DFT results

Task: estimate the SevenNet-0 (machine-learned potential) result for orthorhombic Fe$_3$Pd$_3$Ni$_2$ [Pmmm].
Answer: volume 13.0 Å³ per atom